DFT results

HSE06 ΔSCF on r2SCAN+rVV10 geometries predicts that an F atom (bonded to C; F-C 1.36 Å; one of 3 alike) of intact adsorbed hexafluoroacetylacetone (enol) on bare monoclinic HfO2(001) (coverage 0.95 per nm²) (remark: not checked against measurements; the surface is metastable, as it has a lower form; at best metastable, as a reacted form is lower; a bond of the surface opens) has a core-level F 1s binding-energy shift (relative to F bonded to C in gaseous Hhfac, F-C 1.35 Å) of -1.10 eV. HSE06 ΔSCF on r2SCAN+rVV10 geometries gives an F atom (in F5W; bonded to W) of the adsorbed product of the step O-H* + WF6 → O-WF5* + HF on 4H-SiC(0001):OH (all top Si atoms singly terminated) (adsorbed at a surface density of 1.02 × 10¹⁴ per cm²) (remark: not checked against measurements; an idealized termination; the product may have lower forms; less sure, as electrons probably drifted into a level that the hole pulls down) a F 1s XPS chemical shift referenced to the F atom bonded to W in the free WF₆ molecule of -3.34 eV. HSE06 ΔSCF on r2SCAN geometries gives F on O's site next to Li on Ga's site in beta-Ga2O3 in C2/m (charge -1, on the O site with 3 Ga at 1.84 to 1.94 Å and the Ga site with 4 O at 1.84 to 1.87 Å, atom: F with 1 Li at 1.98 Å, 2 Ga at 2.01 Å and 1 O at 2.56 Å, part of the defect) (remark: such values missed their lab check, which had only other elements) a ΔEB(F 1s) relative to F_O (q = +1) of -1.42 eV. PBEsol ΔSCF on r2SCAN+rVV10 geometries gives an F atom (bonded to Ta; one of 4 alike) of intact adsorbed TaF5 on Ru(0001), with a quarter layer of O in hcp hollows (2×2) (coverage 0.99 per nm²) (remark: not checked against measurements) a ΔEB(F 1s) + Φ(adsorbate-free surface), relative to the average over 5 F bonded to Ta in gaseous TaF₅ of -3.31 eV. PBEsol ΔSCF on r2SCAN+rVV10 geometries gives an F atom (in C4HF5, which has no bond to the surface; bonded to C; F-C 1.34 Å) of reacted hexafluorobutadiene (split into C4HF5 (with H from the slab, with no bond to the surface) and HF (with H from the slab, with no bond to the surface)) on TiN(111), with a full layer of O in the places of the next N, and H on one O in three (coverage 1.08 per nm²) (remark: not checked against measurements; an idealized termination; other products may be lower; a charge-transfer final state, so the main line may lie higher) a ΔEB(F 1s) + Φ(adsorbate-free surface), relative to gaseous C₄F₆ F bonded to C at 1.35 Å of -2.91 eV. PBEsol ΔSCF on r2SCAN+rVV10 geometries gives an F atom (bonded to Ta; accepting an H bond from O; one of 4 alike) of intact adsorbed TaF5 on trimethylsilylated α-cristobalite SiO₂(101) (2.4 OSiMe3/nm², 2.4 OH/nm²) (adsorbed at a surface density of 0.61 × 10¹⁴ per cm²) (remark: not checked against measurements; one of several forms of this termination) a F 1s binding energy shift with respect to the mean F bonded to Ta in the free TaF₅ molecule (5 atoms) of -2.51 eV. PBEsol ΔSCF on r2SCAN+rVV10 geometries predicts that an F atom (bonded to Si of the surface; one of 3 alike) of reacted ClF3 (split into Cl (on Si) and 3 × F (on Si)) on Si(100)-(2×1), with one OH and one H on each dimer, and every OH on the same side of the row (coverage 0.85 per nm²) (remark: not checked against measurements; the surface is metastable, as it has a lower form; other products may be lower) has a F 1s binding energy shift with respect to the mean F bonded to Cl in the free ClF₃ molecule (3 atoms) of -3.60 eV. r2SCAN ΔSCF predicts that a hydrogen–fluorine defect pair (Hᵢ–F(O)) in wurtzite beryllium monoxide in #186 (charge -2, atom: F with 3 Be at 1.46 to 1.75 Å, part of the defect) (remark: such values missed their lab check, which had only other elements) has a ΔEB(F 1s) relative to F_O (q = +1) of -3.99 eV, an initial-state contribution to the F 1s core-level shift relative to substitutional F on the O site in charge state +1 of -4.12 eV and a F 1s XPS shift due to final-state effects (referenced to fluorine substituting for oxygen in the +1 charge state) of 0.13 eV. RPBE ΔSCF on r2SCAN+rVV10 geometries predicts that an F atom (bonded to Ta of the surface) of adsorbed atomic F on distorted form of the adsorbate-free c-TaN(100) surface (adsorbed at a surface density of 0.65 × 10¹⁴ per cm²) (remark: not checked against measurements; the thin slab distorts; the surface is metastable, as it has a lower form; the slab is probably too thin, so it may be 0.4 eV off) has a F 1s binding energy shift relative to F bonded to H in gas-phase HF (work function of the adsorbate-free surface added) of -6.83 eV. r2SCAN ΔSCF on r2SCAN+rVV10 geometries predicts that an F atom (in F3W; bonded to W, and to W of the surface; one of 2 alike) of the adsorbed product of the step WF4* → WF3* + F* (earlier: WF6 dissociates at its bond to F, then the fragment gives F to the face) on adsorbate-free W (110) facet (adsorbed at a surface density of 0.88 × 10¹⁴ per cm²) (remark: not checked against measurements; the product may have lower forms) has a F 1s binding energy shift relative to F bonded to W in gas-phase WF₆ (work function of the adsorbate-free surface added) of -3.86 eV, a F 1s BE shift, initial-state part (adsorbate-free surface WF added, reference: F bonded to W in gas-phase WF₆) of -0.93 eV and a F 1s BE shift due to final-state effects, referenced to F bound to W in WF₆ vapor (WF of the adsorbate-free surface added to the BE) of -2.93 eV. PBEsol ΔSCF on r2SCAN geometries gives a zirconium–fluorine defect pair (ZrLa–FO) in hexagonal lanthanum(III) oxide in #164 (charge +2, on the O site with 6 La at 2.73 Å, atom: F with 5 La at 2.65 to 2.89 Å, 6 O at 2.96 to 3.18 Å and 1 Zr at 3.19 Å, part of the defect) (remark: such values missed their lab check, which had only other elements) a ΔEB(F 1s) relative to F_O (q = +1) of -0.11 eV. HSE06 ΔSCF on r2SCAN+rVV10 geometries predicts that an F atom (bonded to C; F-C 1.38 Å; one of 2 alike) of intact adsorbed hexafluorobutadiene on bare α-Al2O3(0001) (coverage 0.73 per nm²) (remark: not checked against measurements) has a F 1s binding energy shift with respect to the F–C (1.31 Å) F of the free C₄F₆ molecule of -3.77 eV. r2SCAN ΔSCF on r2SCAN+rVV10 geometries predicts that an F atom (bonded to 2 In of the surface) of reacted XeF2 (split into FXe (on O) and F (on In)) on bare bixbyite In2O3(111) (coverage 0.56 per nm²) (remark: not checked against measurements; other products may be lower) has a F 1s XPS chemical shift referenced to the F atom bonded to Xe in the free XeF₂ molecule of -2.70 eV, an initial-state contribution to the F 1s core-level shift relative to F bonded to Xe in gas-phase XeF₂ of -1.38 eV and a F 1s core-level shift minus its initial-state part, relative to F bonded to Xe in gas-phase XeF₂ of -1.32 eV. PBEsol ΔSCF on r2SCAN+rVV10 geometries gives an F atom (bonded to Si of the surface; F-surface Si 1.59 Å) of reacted ClF3 (split into Cl (on Si) and 3 × F (on Si)) on Si₀.₅Ge₀.₅(100) with every Si–Ge dimer saturated by OH (on Si) and H (on Ge), adjacent dimers in a row oppositely oriented (adsorbed at a surface density of 0.82 × 10¹⁴ per cm²) (remark: not checked against measurements; one random arrangement of the alloy; other products may be lower) a F 1s binding energy shift with respect to the mean F bonded to Cl in the free ClF₃ molecule (3 atoms) of -2.40 eV. PBEsol ΔSCF on r2SCAN geometries predicts that F on Te's site next to a vacancy of Cd in zinc-blende CdTe in F-43m (charge -1, atom: F with 2 Cd at 2.21 to 2.22 Å, part of the defect) (remark: such values missed their lab check, which had only other elements) has a ΔEB(F 1s) relative to F_Te (q = +1) of -0.48 eV. PBEsol ΔSCF on r2SCAN+rVV10 geometries gives an F atom (in F4W; bonded to W, and to Co of the surface; one of 2 alike) of the adsorbed product of the step WF5* → WF4* + F* (earlier: WF6 dissociates at its bond to F) on adsorbate-free Co (0001) facet (adsorbed at a surface density of 1.19 × 10¹⁴ per cm²) (remark: not checked against measurements; the product may have lower forms) a F 1s binding energy shift relative to F bonded to W in gas-phase WF₆ (work function of the adsorbate-free surface added) of -3.55 eV. PBEsol ΔSCF on r2SCAN geometries gives a fluorine–calcium defect pair (Fᵢ–Ca(Zr)) in m-zirconium oxide (charge -3, atom: F with 2 Zr at 2.23 to 2.24 Å, 7 O at 2.38 to 2.75 Å and 1 Ca at 2.47 Å, part of the defect) (remark: such values missed their lab check, which had only other elements) a ΔEB(F 1s) relative to F_O (q = +1) of -2.20 eV.